{"formula": "diamond-cubic germanium", "case": "Si-Li pair (Si_Ge–Liᵢ), at the measured lattice, charge +1, C2v symmetry, local vibrational mode: the 5th highest of 6, shared by the defect's Si and Li", "xc": "DFT-r2SCAN", "fraction of the mode's kinetic energy localized on the defect's Li atom": 0.41, "fraction of the mode's kinetic energy localized on the defect's Si atom": 0.34, "squared amplitude of the normalised mass-weighted eigenvector on a Ge atom 2.45 Å from the defect Si, larger of 2 such values": 0.04, "mode KE fraction on one Ge at 2.45 Å from defect Si (lower of 2 values)": 0.04, "squared amplitude of the normalised mass-weighted eigenvector on a Ge atom 2.41 Å from the defect Si, larger of 2 such values": 0.03, "mode KE fraction on one Ge at 2.41 Å from defect Si (lower of 2 values)": 0.03}
{"formula": "alpha-aluminium oxide", "sg": "R3̄c", "case": "La-vacancy pair (LaAl–VO), charge +2", "xc": "DFT-r2SCAN", "remark": "such values missed their lab check", "initial-state ΔBE(O 1s) vs. defect-free crystal (single atom at r = 1.7 Å from defect center) [eV]": 0.73, "initial-state ΔBE(O 1s) vs. defect-free crystal (single atom at r = 1.9 Å from defect center) [eV]": 1.08, "initial-state ΔBE(O 1s) vs. defect-free crystal (single atom at r = 2.2 Å from defect center) [eV]": 0.27, "initial-state ΔBE(O 1s) vs. defect-free crystal (single atom at r = 2.5 Å from defect center) [eV]": -0.02, "initial-state ΔBE(O 1s) vs. defect-free crystal (single atom at r = 2.6 Å from defect center) [eV]": 0.49, "initial-state ΔBE(O 1s) vs. defect-free crystal (single atom at r = 2.8 Å from defect center) [eV]": 0.81}